Computed values

When NiMg₂O₃ (space group P3̄m1, trigonal) is calculated with r2SCAN meta-GGA, the cell volume per atom is 9.2 Å³/atom.

We ran r2SCAN meta-GGA on BiKSTe (space group R3m, rhombohedral) (remark: without LO-TO splitting) and found that its highest optical phonon frequency at Γ is 206 cm⁻¹.

We ran HSE06 hybrid DFT on CrNb₃C₄ (space group Pm3̄m, cubic) ((001) plane strained biaxially by +2%, remaining dimensions unchanged) and found that its net magnetization is 0.30 μB/atom.

When AuPd₃ (space group I4/mmm, tetragonal) (at 8 GPa) is calculated with DFT (PBEsol), the min. optical phonon freq. at Γ (imag. as negative) is 140.1 cm⁻¹.

We ran LAK on VTi₂Si₂Ge (space group Cmmm, orthorhombic) and found that its DOS within ~0.2 eV of EF is 0.545 states/eV per atom.

When ScRuNiIn (space group F-43m) is calculated with optPBE-vdW, the formation energy per atom is -0.38 eV per atom.

We ran DFT (PBEsol) on TiSi4C5 (space group I-4) (+3.6% biaxial strain in the (001) plane) and found that its ε(0) is 14.7.

When ordered Zr₀.₂₅Ti₀.₇₅Cu (space group P4mm, tetragonal) (cell parameters taken from ZrTi₃Au₄) is calculated with DFT (PBEsol), the basal-plane ρe-ph at room temperature is 33.95 μΩ·cm, the c-axis electron-phonon resistivity at room temperature is 46.92 μΩ·cm and the electronic mean free path at room temperature is 3.942 nm.

We ran GFN1-xTB (tight binding) on ordered AlP₀.₅As₀.₂₅Sb₀.₂₅ (space group Amm2, orthorhombic) (biaxially strained by -0.75% in the (001) plane) and found that its cell volume per atom is 22.1 Å³/atom.

When TiHf₂N (space group P6₃/mmc, hexagonal) is calculated with OFR2, the cell volume per atom is 15.9 Å³/atom.

When beta-silver aluminium oxide (applied [001]–[010] shear of +3.6%) is calculated with r2SCAN meta-GGA, the min. optical phonon freq. at Γ (imag. as negative) is 49.31 cm⁻¹, the mean high-frequency relative permittivity is 3.861 and the long-wavelength index of refraction (isotropic average) is 1.965.

When CuZn₂Pd₅ (space group I4/mmm, tetragonal) (cell parameters taken from Pd₅Au₂Cu) is calculated with HSE06 hybrid DFT, the theoretical band gap is 0.00 eV.